Computed values

delafossite CuFeO2 (R-3m), (01-12) surface | r2SCAN | work function 4.80 eV
PdZr2 (Fd-3m), (331) face | r2SCAN+rVV10 | surface energy 2.04 J/m2
CuGeON (Pmc21) | HSE06 | theoretical band gap 2.33 eV
alpha-MoCs2O4 (Pnma) | r2SCAN | depth of the self-trapped electron's level 2.24 eV | electron self-trapping energy 1.02 eV | depth of the level of an electron self-trapped on Mo 2.24 eV
CoSb3C8N8H20F24 (P1) | r2SCAN+rVV10 | density 2.77 g/cm³ | energy above competing phases 219 meV/atom | cohesive energy 4.02 eV/atom
Zr3Ba4O10 (I4/mmm), neutral zirconium-site vacancy | r2SCAN | change of the net moment by a vacancy 0.00 μB
PtMg (P4/mmm), (101) face, slab: large | r2SCAN | adsorption energy of CO by r2SCAN -1.533 eV
Pd7Se4 (P21212), (001) face, slab: large | learned potential, on a structure that it relaxed and DFT didn't | adsorption energy of CO by a learned potential, on a structure that it relaxed and DFT didn't -0.429 eV
Pd3Mn2 (Cmmm) | r2SCAN | density 9.60 g/cm³ | energy above competing phases 13 meV/atom | cohesive energy 4.23 eV/atom | states at Fermi level 0.34 per eV per atom
Th2OsI (R-3m) | r2SCAN+rVV10 | density 10.41 g/cm³ | energy above competing phases -22 meV/atom | cohesive energy 6.47 eV/atom | states at Fermi level 0.61 per eV per atom
Pb2SbI (R-3m), aluminum at an interstitial site | the study of a defect (r2SCAN+rVV10, against HSE06's band edges) | defect's formation energy in mid-gap, under the growth that favours it 2.58 eV | interstitial's formation energy in mid-gap, from its element 2.33 eV
MoV7Ca12O32 (P1) | r2SCAN | bulk modulus 92 GPa
Dy2O5C (Cmcm) | HSE06 (remark: 4f levels left out) | theoretical least direct gap 6.04 eV
Ge5Si11 (P1), interstitial Li | r2SCAN | volume that one added Li atom takes up 4.2 Å³ | change of the cell's net moment with one Li atom added 0.00 μB
IrSbSe4 (P21/m) | r2SCAN+rVV10 | net magnetic moment 0.00 μB/atom
Tb2TeS (R3m) | r2SCAN | shear modulus 50 GPa | Young's modulus 124 GPa
Mg2CaSi2 (P4/mmm) | r2SCAN | formation energy -0.32 eV/atom
Ru2ZrY (P4/mmm), Ca as a dilute alloying solute | r2SCAN | heat of solution of Ca 0.97 eV | heat of solution of Ca at saturation 0.97 eV | change of volume by one atom of Ca -1.0 Å³
α-CaZn2P2O8 | r2SCAN | density 3.64 g/cm³ | energy above competing phases -20 meV/atom | cohesive energy 5.14 eV/atom
LaGe (Pnma), (211) face | r2SCAN (remark: perhaps lowered by a distortion) | surface energy 0.85 J/m2
perovskite ScYO3, neutral oxygen-site vacancy, in the oxygen-rich limit | r2SCAN | formation energy 7.01 eV
UMgSr2O6 (P21/c) | HSE06 (remark: or more) | electron mass in HSE06, in the lightest direction 50 mₑ | electron mass in HSE06, in the heaviest direction 50 mₑ
Bi2OS2 (P4/nmm), interstitial Pd | r2SCAN+rVV10, against HSE06's band edges | defect's donor level, below the conduction-band bottom 0.88 eV | defect's deepest level, from the nearer band edge 0.41 eV
Al2Zn3Se6 (C2) | a learned potential, on slabs that it relaxed and DFT didn't | mean surface energy of the equilibrium shape, from slabs that a learned potential relaxed and DFT didn't 0.72 J/m² | share of the equilibrium shape on its main form of face, from slabs that a learned potential relaxed and DFT didn't 18 % | flatness of the equilibrium shape, from slabs that a learned potential relaxed and DFT didn't 1.19 | elongation of the equilibrium shape, from slabs that a learned potential relaxed and DFT didn't 1.14 | sphericity of the equilibrium shape, from slabs that a learned potential relaxed and DFT didn't 0.934